Al6CoCu2Mn3 (#123) was studied in DFT (PBEsol), where its total magnetic moment per atom equals 0.51 Bohr magnetons per atom. Al2CoPt (#123) was studied in optB86b-vdW, where its total magnetic moment per atom equals 0.19 Bohr magnetons per atom.